DFT results

With r²SCAN, we obtain for Al6 Co5 Fe1 in Cmmm, no. 65 an iron electric field gradient (V$_{zz}$) of -0.43 ×10²¹ V/m² and an iron electric field gradient (EFG) asymmetry parameter of 0.41.

With r²SCAN, we obtain for Ge1 Mn1 Rh1 Ru1 in F$\bar{4}$3m, no. 216 a d ln M/d ln V of 0.41 and a hydrostatic bulk modulus of 220 GPa.

With r2SCAN+U, we obtain for Ca3 Mn5 O24 Sr5 Ti3 in P1, no. 1 an energy above hull (E$_{hull}$) of 30 meV/atom and a crystallographic density D$_x$ of 5.09 g/cc.

With r²SCAN, we obtain for Al2 Pt2 Y1 in I4/mmm, no. 139 an Im ε$_{inter}$ at ħω = 0.5 eV of 57, an Im ε$_{inter}$ at ħω = 0.75 eV of 51, an Im ε$_{inter}$ at ħω = 1 eV of 29, an Im ε$_{inter}$ at ħω = 1.25 eV of 25, an Im ε$_{inter}$ at ħω = 1.5 eV of 21 and an Im ε$_{inter}$ at ħω = 2 eV of 9.8.

With r2SCAN+rVV10, we obtain for C$_{14}$H$_{12}$N$_2$O$_3$S in P$\bar{1}$, no. 2 a number of electrons in occupied 2p states per C atom of 2.8, a carbon 2p band centre (filled states only, valence band top at zero) of -5.41 eV, a number of electrons in occupied 1s states per H atom of 0.7, a hydrogen 1s band centre (filled states only, valence band top at zero) of -6.35 eV, a number of electrons in occupied 2p states per O atom of 4.7 and an oxygen 2p band centre (filled states only, valence band top at zero) of -4.80 eV.

With r²SCAN, we obtain for Rh1 Ru5 in Amm2, no. 38 a width of the hyperbolic region of 0.00 eV and an average interband contribution to Im(ε) in the 800–2500 nm range of 63.

With r²SCAN, we obtain for Ag2 Mg3 Zn4 in C2/m, no. 12 a N_4d(E$_F$) of Ag in states/(eV·Ag atom) of 0.026 and a N_3d(E$_F$) of Zn in states/(eV·Zn atom) of 0.004.

With r2SCAN+rVV10, we obtain for Sn1 Te1 in P6$_3$/mmc, no. 194 a DOS at E$_F$ with SOC of 0.15 per eV per atom.